Computed values

Formula & Space group & System & Method & Remark & Isotropic ¹⁷O hyperfine coupling a [MHz] & Axial ¹⁷O hyperfine coupling b (A∥ = a + 2b) [MHz] & Quadrupole coupling eQVzz/h of ¹⁷O [MHz] & Field-gradient asymmetry η & Net spin on the atom (in its Voronoi cell) [electrons] & Net s spin on the atom (in its PAW sphere) [electrons] \\
\hline
monoclinic HfO2 & P21/c & C on O's site next to Zr on Hf's site, charge -1, spin 1/2, on the O site with 4 Hf at a mean 2.20 Å, about C1 symmetry, nucleus: O with 3 Hf at 2.12 to 2.28 Å and 1 Zr at 2.29 Å, 2.69 Å from the atom with the most spin & DFT-HSE06 & this charge is never the stable one & -16.7 & -5.03 & -0.82 & 0.72 & 0.034 & 0.002 \\